Simulation summary

Within r2SCAN, one impact of a neutral 50 eV Ar atom on p(2×1)-O/Mo(110) with O at 0.5 ML in 3-fold hollow sites (incident along the normal, on a line that passes 0.97 Å from Mo 0.1 Å below the top and 1.70 Å from Mo at the top, slab at 0 K, at the moment of the greatest force on the projectile) (remark: not checked against measurements; one trajectory, not a mean) is found to have an E_pot relative to the resting slab plus the isolated projectile of 24.35 eV. Within ωB97M-V/C-PCM//B3LYP-D4, bond-breaking attack by two HF on the Si–C bond of the low-k SiOCH model cluster Si(OH)F2–CH3 in water (with 3 extra water molecules treated explicitly, 1 mol L⁻¹ preassembled etchant, via an associative pathway) (remark: this method missed its lab check) is found to have a ΔG of the reactant complex vs. separated reactants (25 °C) of 35.4 kJ/mol, a ΔG of the adduct intermediate with respect to the separate reactants at 25 °C of 58.7 kJ/mol, a G(TS2) − ΣG(isolated reactants) for Si–C breaking with 3 H transfers at 25 °C of 146.8 kJ/mol and a Gibbs free energy of the product complex relative to the separated reactants at 25 °C of -80.3 kJ/mol.